Computed values

BeCd2Te3 (No. 156), -1.2% biaxial strain in the (0001) plane / r²SCAN (remark: without LO-TO splitting) / highest Γ-point phonon frequency: 473 cm-1
LiBaAs (P-6m2) / r²SCAN / atomic volume: 27 A^3/atom
TeOBr2 (No. 29) / DD-r2SCANH+SOC / calculated band-gap energy: 3.0 eV
AuGaTe2 (No. 122) / vdW-DF2 / calculated band-gap energy: 0.0 eV
YAu3B2 (No. 191), on the lattice of YIr3B2 / PBEsol / ρλ along the c-axis: 7.246 10⁻¹⁶ Ω m²
InGa2AsBi2 (No. 119) / PBEsol / DOS within ~0.2 eV of EF: 0.126 states/eV per atom / Hill shear modulus: 18.84 GPa / E_VRH: 49.64 GPa / second-order elastic constant C11: 71.68 GPa / second-order elastic constant C12: 28.26 GPa / second-order elastic constant C13: 35.89 GPa
ordered Ge0.5Si0.5C (No. 187) / HSE06+D3(BJ) / calculated direct band gap: 2.435 eV
Sn4GeSi3 (R3m) / HISS / K0: 62 GPa
Zr6PtPd (No. 200) / r2SCAN+SOC / DOS within ~0.2 eV of EF: 1.095 states/eV per atom
Ru2N (No. 58), on the lattice of Ru2C / PBEsol / DOS within ~0.4 eV of EF: 0.840 states/eV per atom / ω_max(Γ) of the simulation cell: 639.6 cm-1
BaSrCdTeO6 (No. 8) / r²SCAN / lowest zone-center optical phonon frequency (negative if imaginary): 39.04 cm-1 / one-third of the trace of the high-frequency dielectric tensor: 3.996 / long-wavelength refractive index n∞ averaged over polarisation directions: 1.999
Cd4MgSeTe4 (I-4m2) / PET-OMAD-S (machine-learned potential) / atomic volume: 33 A^3/atom